{"compound": "ZrSrSiO₅", "space_group": "C2/c, no. 15", "method": "r2SCAN+rVV10", "formation enthalpy [eV per atom]": -3.48}
{"compound": "Y3BiTe2", "space_group": "P-3m1", "method": "r2SCAN+rVV10", "average surface energy of the equilibrium crystal shape [J m-2]": 0.58, "percentage area of the main crystallographic form in the equilibrium habit [%]": 100, "Wulff shape flatness": 1.007, "elongation of the equilibrium crystal habit": 1, "Wulff crystal sphericity": 0.81, "5 nm particle formation energy [eV per atom]": -1.264}
{"compound": "nitratine (NaNO₃)", "space_group": "R3̄c, no. 167", "method": "r2SCAN+rVV10", "formation enthalpy [eV per atom]": -1.06, "expt.": "formation enthalpy = -0.9699 eV/atom (298 K)"}
{"compound": "IrTaSi(210) slab", "space_group": "Pnma, no. 62", "method": "r2SCAN+rVV10", "work function Φ [eV]": 4.81}
{"compound": "MgAg₂GeSe₄", "space_group": "I4̄, no. 82", "method": "r2SCAN", "density [g/cm3]": 5.05, "E_compound − E_competing phases [meV atom⁻¹]": 11, "cohesion energy [eV per atom]": 3.23}
{"compound": "W₂BiAgO₈", "space_group": "C2/m, no. 12", "method": "r2SCAN", "density [g/cm3]": 8.38, "E_compound − E_competing phases [meV atom⁻¹]": -6, "cohesion energy [eV per atom]": 5.52}
{"compound": "PbIn4Te7", "space_group": "Pmn21", "method": "r2SCAN+rVV10", "K_0 [GPa]": 17}
{"compound": "Ce₃Te₄", "space_group": "I4̄3d, no. 220", "method": "r2SCAN", "remark": "the magnetic order is undecided", "total magnetic moment per atom [Bohr magnetons per atom]": 0.57}